* KHBr2 [P6_3/mmc], (11-20)-oriented surface, d_slab = 7.7 Å: HSE calculated minimum direct band gap 5.447 eV
* BaTeO4 (barium tellurate) [P2_1/c], (001)-oriented surface, d_slab = 13.5 Å: HSE calculated minimum direct band gap 4.288 eV
* RbMgSb [P4/nmm], (100) surface, 7.3 Å film: HSE calculated minimum direct band gap 1.273 eV
* PdSrTe [I4_1md], (110)-oriented surface, d_slab = 18.8 Å: SCAN+rVV10 calculated minimum direct band gap 0.560 eV